compound & system & method & remark & isotropic ¹⁷O hyperfine coupling [MHz] & principal ¹⁷O hyperfine value (smallest in size) [MHz] & principal ¹⁷O hyperfine value (middle in size) [MHz] & principal ¹⁷O hyperfine value (largest in size) [MHz] \\
\hline
amorphous InGaZnO$_4$ with a low mass density of 4.75 g cm⁻³ & O atom (neighbours Zn at 1.79 Å (which has 3 O), In at 2.09 Å (5 O), In at 2.26 Å (5 O); 3.45 Å from the defect) at an O vacancy (charge +1; the missing O was bonded to 2 In and 1 Zn; nearest metals In at 2.0 Å, In at 2.5 Å, Zn at 2.7 Å, Ga at 3.3 Å and In at 3.6 Å) & HSE06 on r²SCAN geometries & not checked against measurements; a learned potential made the glass; this form is never the stable one in HSE06 & -44.2 & -27.4 & -27.6 & -77.5 \\